First-principles data

Cu2NiAsS4 (I-42m) by HSE06 hybrid DFT -> maximum absolute site-projected moment within Ni spheres 0.91 μ_B
Ba2SnAs2 (P4/mbm) by r²SCAN+rVV10 -> Vzz(As) -23.5 ×10²¹ V/m², ηQ(As) 0.80, As quadrupolar coupling constant CQ (absolute value) 176 MHz, highest-frequency As NQR line 97.2 MHz
Ti6ZnGa2 (C2/m) by r2SCAN meta-GGA -> Ga quadrupolar coupling constant CQ (absolute value) 32.3 MHz, highest-frequency Ga NQR line 17.1 MHz
FrCu3O2 (P-3m1) by r²SCAN with spin–orbit coupling -> spin splitting ΔEVB 0.00 meV, valence-band spin-splitting strength αv 0.00 eV Å, conduction band spin-splitting energy 0.00 meV, spin-splitting coefficient α for conduction electrons 0.00 eV Å
YPt4B (P6/mmm) by r2SCAN meta-GGA -> volume per atom 16 Å³/atom
Am6ZrO12 (R-3) by r2SCAN meta-GGA -> net spin moment 1.8 Bohr magnetons per atom
Ho3Ag3Ga8 (Immm) by r2SCAN meta-GGA -> 5d orbital population per Ho atom (occupied states) 2.2, EF-referenced center of mass of the occupied Ho 5d partial DOS -2.91 eV, 4d orbital population per Ag atom (occupied states) 9.7, EF-referenced center of mass of the occupied Ag 4d partial DOS -5.70 eV, 4s orbital population per Ga atom (occupied states) 1.0, EF-referenced center of mass of the occupied Ga 4s partial DOS -7.36 eV
Fr2N2Br (C2/m) by r²SCAN+rVV10 -> Bader volume averaged over Fr sites 39.3 Å3, Bader volume averaged over N sites 17.2 Å3, Bader volume averaged over Br sites 40.3 Å3
RbVH2Cl8 (P-1) by r²SCAN+rVV10 -> energy separation between the two highest valence bands 0.14 eV
SrIn2Se2S2 (Cccm) by r²SCAN+rVV10 -> In quadrupolar coupling constant CQ (absolute value) 170 MHz, highest-frequency In NQR line 27.8 MHz, Vzz(Se) -21.6 ×10²¹ V/m², ηQ(Se) 0.35, Vzz(S) -9.24 ×10²¹ V/m², ηQ(S) 0.64
BaCuF6 (R-3m) by r2SCAN meta-GGA -> maximum ρλ over the transport axes 741 ×10⁻¹⁶ Ω m², degree of transport spin polarisation 100 %
Ga2SiS (I-42d) by r2SCAN meta-GGA -> mean energy of the filled sulfur 3p states measured from the valence band edge -3.96 eV
K3Re2OBr10 (I422) by r²SCAN+rVV10 shifted to the HSE06 gap -> index of refraction at 589 nm for light polarized perpendicular to the c-axis 2.42, refractive index n in the crystallographic c direction at λ = 589 nm 3.41
ordered Hf0.2Zr0.8Ru (P4/mmm) by r2SCAN meta-GGA -> average partial charge on hafnium by Bader partitioning 1.57 e, average partial charge on zirconium by Bader partitioning 1.55 e, average partial charge on ruthenium by Bader partitioning -1.56 e
SrCa2CuF8 (P-1) by r2SCAN meta-GGA -> magnetisation μ0M 0.070 T
Co2VTe3 (P21/m) by HSE06 hybrid DFT -> theoretical electronic band gap 0.0 eV